| Crystal | Symmetry | System | Theory | Result |
|---|---|---|---|---|
| B3 aluminium phosphide | - | biaxially strained by -0.5% in the (110) plane | WC | E_strained − E_unstrained 0.562 meV/atom; average in-plane stress (σ_xx + σ_yy)/2 (tensile > 0) -0.880 GPa |
| Ag2Au | Cmcm | - | r2SCAN+rVV10 | cell volume per atom 17 A^3/atom |